Compound & Space group & Case & Theory & Result \\
\hline
Cu$_{2}$GaGeLa & #107 & with the lattice vectors of LaRh$_{2}$GaGe & hybrid DFT (HSE06) & D(E) averaged from about 0.2 eV below to about 0.2 eV above E$_{F}$ 0.308 states/eV per atom \\
GeZr2TiO8 & Cmm2 & - & hybrid DFT (HSE06) & E$_{f}$ -2.94 eV/atom \\
Al$_{2}$SrTe$_{4}$ & #97 & - & DFT (PBEsol) & E$_{f}$ -0.81 eV/atom \\
ordered Hf$_{0.5}$Zr$_{0.5}$SnTe$_{4}$ & #119 & - & GAM & average volume per atom 36.9 Å³ per atom \\
GeO$_{8}$Sn$_{2}$Zr & #82 & - & MACE-MPA-0 (machine-learned potential) & E$_{f}$ -2.14 eV/atom \\
CaRhSn$_{5}$ & #123 & - & DFT (PBEsol) & electrical resistivity at 300 K 34.4 μΩ-cm \\
SnSi7 & R3 & +4.5% biaxial strain in the (0001) plane & MACE-MPA-0 (machine-learned potential) & average volume per atom 21.3 Å³ per atom \\
MoNb$_{2}$TaW$_{2}$ & #65 & - & MACE-MPA-0 (machine-learned potential) & bulk elastic modulus 277 GPa \\
Mn$_{2}$NbZr & #123 & - & DFT (LDA) & total magnetic moment per atom 0.00 μ_B/atom \\
Cu6SnGe & P-6m2 & - & r²SCAN-L & average volume per atom 13.6 Å³ per atom \\
α-B & - & ε_[11-20] = -1.5%, uniaxial & DFT (r2SCAN) & E$_{strained}$ − E$_{unstrained}$ 2.396 meV/atom; uniaxial stress (tension positive) -7.079 GPa \\
MgScCu & I4mm & - & optPBE-vdW & bulk elastic modulus 59 GPa \\